Simulation summary

We ran RPA+rSE@PBEsol//r2SCAN+rVV10 on CF2 adsorbed on hydroxylated α-Al2O3(0001) with 15.3 × 10¹⁴ bridging OH per cm² (molecular adsorption, coverage 0.73 nm⁻²) (remark: not checked against measurements) and found that its adsorption energy (negative if bound) is -0.41 eV. When AlMe2Cl adsorbed on amorphous SiO2 with 4.1 F per nm² (molecular adsorption, coverage 0.69 nm⁻²) is calculated with ωB97M-V//r2SCAN+rVV10 (remark: not checked against measurements; one small patch, and a learned potential made the glass; counts from the monomer, though the vapour can be largely dimers; the surface is metastable, as it has a lower form; at best metastable, as a reacted form is lower in r2SCAN+rVV10), the adsorption energy (negative if bound) is -0.73 eV.